DFT results

Formula	Symmetry	Case	Functional	Result
TiSCl	Pmmn	-	r²SCAN+rVV10	bulk modulus 33 GPa
BaB4O7	Pnma	-	HSE	calculated band gap 8.39 eV
Cu2ZnGaSi2P3S3	P2	-	TASK	calculated excess of the least direct gap over the band gap in TASK 0.02 eV
LiFeO2	Pna21	-	r²SCAN+U	lowest optical vibration at Γ 131 cm⁻¹
Ca6PbN2Se	No. 225	temperature: 600, bands: hse06, carriers: holes, doping: 19	strained cells' levels (r²SCAN, without spin-orbit coupling)	holes' deformation potential 1.9 eV
Li7MgCu4Si4	No. 215	-	r²SCAN	net moment 0.00 μB per atom
Cu2CdGeTeSe3	No. 8	-	r²SCAN+rVV10	density 5.84 g/cm³; energy above competing phases 18 meV/atom; cohesive energy 3.36 eV/atom
Sn2Ta2O7	Fd-3m	-	HSEsol	energy of formation -2.27 eV per atom